When Mg14 O16 Sr1 Zn1 (space group P4/mmm) is calculated with DFT-HSE06, the volume is 9.9 Å3/atom.

When Fe4CoAl5 (space group P4/mmm) is calculated with DFT-r2SCAN, the volume is 12.3 Å3/atom.